Formula  Space group  System  Theory  Result  experiment
MoMn2C  No. 63  -  PBEsol  D_calc 9.02 g/cm^3; decomposition energy ΔE_d (compound minus competing phases) 77 meV atom⁻¹; DOS at E_F 1.03 per eV per atom  -
Mn2VTe5  No. 12  -  r2SCAN+rVV10  D_calc 6.44 g/cm^3; decomposition energy ΔE_d (compound minus competing phases) 38 meV atom⁻¹; atomization energy per atom 3.51 eV per atom; DOS at E_F 0.45 per eV per atom  -
Cu5C2S  No. 1  -  r2SCAN  D_calc 6.19 g/cm^3; decomposition energy ΔE_d (compound minus competing phases) 59 meV atom⁻¹; DOS at E_F 0.14 per eV per atom  -
Cs3NaAu4  No. 217  -  r2SCAN  D_calc 6.80 g/cm^3; decomposition energy ΔE_d (compound minus competing phases) 107 meV atom⁻¹; atomization energy per atom 2.35 eV per atom  -
CaPtGa2O5  No. 11  -  r2SCAN  D_calc 7.40 g/cm^3; decomposition energy ΔE_d (compound minus competing phases) 153 meV atom⁻¹; atomization energy per atom 4.96 eV per atom  -
Ag2GaAlO4  No. 164  -  r2SCAN  D_calc 6.80 g/cm^3; decomposition energy ΔE_d (compound minus competing phases) 8 meV atom⁻¹; atomization energy per atom 4.74 eV per atom  -
TaPt3  No. 221  -  r2SCAN  D_calc 20.32 g/cm^3; decomposition energy ΔE_d (compound minus competing phases) 200 meV atom⁻¹; atomization energy per atom 6.82 eV per atom; DOS at E_F 1.31 per eV per atom  -
ScGaO2  No. 2  -  r2SCAN  D_calc 4.42 g/cm^3; decomposition energy ΔE_d (compound minus competing phases) 154 meV atom⁻¹; atomization energy per atom 5.84 eV per atom; DOS at E_F 0.07 per eV per atom  -
ScGaHfO5  No. 2  -  r2SCAN+rVV10  D_calc 7.08 g/cm^3; decomposition energy ΔE_d (compound minus competing phases) 30 meV atom⁻¹; atomization energy per atom 6.84 eV per atom  -
La2ZnRhSe6  No. 14  -  r2SCAN+rVV10  D_calc 6.70 g/cm^3; decomposition energy ΔE_d (compound minus competing phases) 62 meV atom⁻¹; atomization energy per atom 4.66 eV per atom  -
LuCoC  No. 14  -  PBEsol  D_calc 10.64 g/cm^3; decomposition energy ΔE_d (compound minus competing phases) 54 meV atom⁻¹; DOS at E_F 0.70 per eV per atom  -
Sc2GeS5  No. 2  -  r2SCAN+rVV10  D_calc 3.13 g/cm^3; decomposition energy ΔE_d (compound minus competing phases) 58 meV atom⁻¹; atomization energy per atom 4.96 eV per atom  -
LiCuFeNbO5  C2  -  r2SCAN  D_calc 4.73 g/cm^3; decomposition energy ΔE_d (compound minus competing phases) 74 meV atom⁻¹; atomization energy per atom 5.45 eV per atom  -
BaWF8  P-42m  -  r2SCAN  D_calc 5.63 g/cm^3; decomposition energy ΔE_d (compound minus competing phases) -8 meV atom⁻¹; atomization energy per atom 4.99 eV per atom  -
Sb2O3  No. 227  non-spin-polarized  r2SCAN+rVV10  D_calc 5.67 g/cm^3; atomization energy per atom 4.27 eV per atom  Sb2O3 (phase not stated): cohesive energy 4.14 eV per atom (heats of formation); Sb2O3 (senarmontite, cubic, Fd-3m): density 5.5837 g/cm³ (299 K, X-ray density)
MnRu2Se5  No. 160  -  r2SCAN+rVV10  D_calc 6.39 g/cm^3; decomposition energy ΔE_d (compound minus competing phases) 310 meV atom⁻¹; atomization energy per atom 4.13 eV per atom  -
MgZnTe2  I-42d  -  r2SCAN  D_calc 4.60 g/cm^3; decomposition energy ΔE_d (compound minus competing phases) 14 meV atom⁻¹; atomization energy per atom 2.73 eV per atom  -
CaLaN  No. 129  -  r2SCAN+rVV10  D_calc 4.31 g/cm^3; atomization energy per atom 4.75 eV per atom  -
ScVWO7  No. 14  -  r2SCAN  D_calc 5.11 g/cm^3; decomposition energy ΔE_d (compound minus competing phases) 30 meV atom⁻¹; atomization energy per atom 6.43 eV per atom  -
NaAgF2  No. 194  -  r2SCAN  D_calc 5.31 g/cm^3; decomposition energy ΔE_d (compound minus competing phases) -5 meV atom⁻¹; atomization energy per atom 3.48 eV per atom  -
SiS3  No. 5  -  r2SCAN+rVV10  D_calc 1.94 g/cm^3; decomposition energy ΔE_d (compound minus competing phases) 28 meV atom⁻¹; atomization energy per atom 4.05 eV per atom  -
LuGa3O6  No. 166  -  r2SCAN  D_calc 7.22 g/cm^3; decomposition energy ΔE_d (compound minus competing phases) 124 meV atom⁻¹; atomization energy per atom 5.42 eV per atom  -
MnNiAl2  No. 123  -  r2SCAN  D_calc 5.48 g/cm^3; decomposition energy ΔE_d (compound minus competing phases) 9 meV atom⁻¹; atomization energy per atom 4.26 eV per atom; DOS at E_F 0.46 per eV per atom  -
ScMo2Co3Ge3  No. 44  -  r2SCAN+rVV10  D_calc 7.86 g/cm^3; decomposition energy ΔE_d (compound minus competing phases) -18 meV atom⁻¹; atomization energy per atom 5.18 eV per atom  -